Simulation summary

Calculations on YCl (R-3m) with DFT (LDA) yield an electronic density of states at the Fermi level N(E_F) of 1.998 states/eV per atom and a Fermi-surface average of v_F of 0.954 10⁵ m/s. With DFT-PBE, we obtain for the (010) facet of loellingite FeAs2 (t_film = 15.0 Å) (remark: doubtful) a surface energy of 1.3 J m-2.